Calculated properties

[DFT-PBEsol] Bi2O2Se (I4/mmm): calculated minimum direct band gap = 1.441 eV
[B3PW91] CCl3F3Sn (C2/m): calculated minimum direct band gap = 5.769 eV
[DFT-PBEsol] BaRuO3 (P21/m): calculated minimum direct band gap = 0.710 eV
[HSE06+D3(BJ)] CdTe (R-3m): calculated minimum direct band gap = 1.476 eV; vs experiment: CdTe (zinc blende, F-43m): band gap 1.5 eV